Computed values

We ran DFT (r2SCAN) on wurtzite-type AlN with gadolinium substituted on 33.3% of the cation sites (0 GPa, Al32Gd16N48 quasirandom supercell, single configuration) and found that its piezoelectrically stiffened longitudinal sound velocity along the c axis is 6.92 km s⁻¹.